1. CuAu-ordered AlGaAs2, molybdenum at the aluminum position (Mo_Al), atomically ordered alloy: HSE06 minimum Mo–As interatomic distance in charge state +1 2.46 Å, magnitude of the Mo displacement from its lattice site for defect charge +1 0.03 Å, minimum Mo–As interatomic distance in charge state 0 2.45 Å, magnitude of the Mo displacement from its lattice site for defect charge 0 0.03 Å, minimum Mo–As interatomic distance in charge state -1 2.43 Å, magnitude of the Mo displacement from its lattice site for defect charge -1 0.02 Å
2. cubic boron arsenide, molybdenum at the boron position (Mo_B): DD-RSH-CAM minimum Mo–As interatomic distance in charge state +1 2.33 Å, magnitude of the Mo displacement from its lattice site for defect charge +1 0.21 Å, minimum Mo–As interatomic distance in charge state -1 2.28 Å, magnitude of the Mo displacement from its lattice site for defect charge -1 0.02 Å